{"compound": "reaction of [In(H₂O)₆]³⁺ with NH₃ in water to yield [In(NH₃)(H₂O)₅]³⁺ and H₂O", "method": "ωB97M-V/SMD//B3LYP-D4 with 12 explicit outer waters", "remark": "this method missed its lab check; the method's mean absolute error on like measurements is 1.8 log units", "base-10 logarithm of the binding constant K at 25 °C": 7.1, "standard Gibbs energy of reaction (ΔrG°) at 25 °C [kJ mol⁻¹]": -40.3}
{"compound": "reaction of [In(H₂O)₆]³⁺ with C₇H₆N₂ in water to yield [In(C₇H₆N₂)(H₂O)₅]³⁺ and H₂O", "system": "ligand, in any protonation state: benzimidazole", "method": "PBE0-D3(BJ)/SMD//B3LYP-D4 with no outer waters", "remark": "the same calculation in ωB97M-V/SMD missed its lab check; the method's mean absolute error on like measurements is 8.8 log units", "base-10 logarithm of the binding constant K at 25 °C": 5.6}
{"compound": "reaction of [Fe(H₂O)₆]³⁺ with C₂H₃N in water to yield [Fe(C₂H₃N)(H₂O)₅]³⁺ and H₂O", "system": "ligand, in any protonation state: acetonitrile", "method": "r²SCAN-D4/SMD//B3LYP-D4 with no outer waters", "remark": "the same calculation in ωB97M-V/SMD missed its lab check; the method's mean absolute error on like measurements is 8.8 log units", "base-10 logarithm of the binding constant K at 25 °C": -1.1}
{"compound": "reaction of [Ru(NH₃)(H₂O)₅]³⁺ with NH₃ in water to yield [Ru(NH₃)₂(H₂O)₄]³⁺ and H₂O", "method": "PBE0-D3(BJ)/SMD//B3LYP-D4 with 12 explicit outer waters", "remark": "the same calculation in ωB97M-V/SMD missed its lab check; the method's mean absolute error on like measurements is 2.2 log units", "base-10 logarithm of the binding constant K at 25 °C": 8.3}